When neutral P_Te in a sheet of FePTe3 (30-atom cell) is calculated with rVV10, the E_vac − E_F is 4.63 eV.